{"compound": "MgZn5SSe5", "space_group": "Pm", "method": "SevenNet-l3i5+D3(BJ) (machine-learned potential)", "GH [GPa]": 20.20, "Young's modulus (Voigt–Reuss–Hill average) [GPa]": 54.87, "Hill-averaged Poisson ratio": 0.358, "speed of sound (longitudinal, polycrystalline) [km s⁻¹]": 4.388, "transverse elastic wave velocity in the polycrystal [km s⁻¹]": 2.062, "θD from elastic constants [K]": 244.1}
{"compound": "Hf4Te3SH4Br4", "space_group": "R3m", "method": "PET-OMat-S+D3(BJ) (machine-learned potential)", "GH [GPa]": 26.26, "Young's modulus (Voigt–Reuss–Hill average) [GPa]": 65.74, "second-order elastic constant C11 [GPa]": 146.6, "second-order elastic constant C12 [GPa]": 35.85, "second-order elastic constant C13 [GPa]": 9.93, "second-order elastic constant C33 [GPa]": 51.82}
{"compound": "MgCdS2", "space_group": "P-4m2", "method": "DFT (r2SCAN)", "GH [GPa]": 18.93, "Young's modulus (Voigt–Reuss–Hill average) [GPa]": 51.38, "CdS–MgS mixing energy (F-43m endmembers as reference) [meV atom⁻¹]": 0.330, "Hill-averaged Poisson ratio": 0.357, "speed of sound (longitudinal, polycrystalline) [km s⁻¹]": 4.950, "transverse elastic wave velocity in the polycrystal [km s⁻¹]": 2.333}
{"compound": "Ti3MoAl2", "space_group": "P-3m1", "method": "EAM (force field)", "GH [GPa]": 30.71, "Young's modulus (Voigt–Reuss–Hill average) [GPa]": 83.86, "second-order elastic constant C11 [GPa]": 165.7, "second-order elastic constant C12 [GPa]": 79.59, "second-order elastic constant C13 [GPa]": 64.54, "second-order elastic constant C33 [GPa]": 184.6}